Cu2Cd0.75Zn0.25GeSe4 (space group I-42m), random alloy by HSE => theoretical band gap 0.85 eV
triclinic C10H13O11Pr(010) slab (space group P-1, No. 2), terminated by 2 H (out of H3O), with HO (out of H3O) and CH3 beneath, from the bulk band edges by HSE (remark: 4f levels left out) => electron affinity 2.29 eV
LaSbTe (space group P4/nmm), (100) surface, ending in LaSbTe over LaSbTe by r2SCAN+rVV10 => outer atoms move out from slab middle (La) -0.24 Å, outer atoms move out from slab middle (Sb) -0.05 Å, outer atoms move out from slab middle (Te) 0.25 Å
orthorhombic GaSrH5(101) slab (space group Pnma, No. 62), terminated by a half-occupied layer of H, with 2 H, GaH, a half-occupied layer of H and Ga beneath by r²SCAN => theoretical gap at face 3.92 eV
tetragonal yttrium oxyfluoride (space group P4/nmm, No. 129), Y vacancy (VY) by r2SCAN with HSE06 band edges => unpaired electrons (charge -3) 0.00
InRu2O6 (space group P-3m1), (0001) surface, ending in In over 3 O by r²SCAN => work function 5.87 eV
tetragonal HgP2 (space group P43212, No. 96), P vacancy (VP), site 8b at 0.02 0.02 0.63, in the growth that favours it most by r2SCAN with HSE06 band edges (remark: further charges may be stable) => formation energy with Fermi level at valence band top (charge 0) 1.70 eV, formation energy with Fermi level at valence band top (charge -1) 2.44 eV
Chevrel-phase Mo6SmS8 by r²SCAN => nearest neighbours (Mo–S) 2.40 Å, nearest neighbours (Sm–S) 2.76 Å
orthorhombic Te2SO7 (space group Pmn21, No. 31), Te-site Sn (SnTe) by r2SCAN+rVV10 with HSE06 band edges (remark: further charges may be stable) => zero phonon line (hole capture at charge -2) 2.83 eV, relaxation energy (hole capture at charge -2) 1.30 eV, mean phonon energy (hole capture at charge -2) 54 meV, lower bound on the Huang Rhys factor (hole capture at charge -2) 23.9, classical barrier to nonradiative capture (hole capture at charge -2) 0.45 eV, emission peak if radiative (hole capture at charge -2) 1.53 eV
tetragonal Sn2PtIrSr(101) slab (space group P4/nmm, No. 129), terminated by a half-occupied layer of Sr, with PtSn beneath by r²SCAN => work function 3.12 eV
spinel Sc2CdSe4, Sc-site Co (CoSc), in the growth that favours it most by r2SCAN+rVV10 with HSE06 band edges => formation energy with Fermi level in mid gap 0.98 eV
cubic PdSrSi(110) slab (space group P213, No. 198), Sr-terminated, with PdSrSi beneath by r²SCAN => outer atoms move out from slab middle (Sr) -0.27 Å